Computed values

orthorhombic Nd<sub>3</sub>AlS<sub>6</sub> (space group Cmc2<sub>1</sub>, No. 36) / HSEsol / low-frequency dielectric constant: 11.8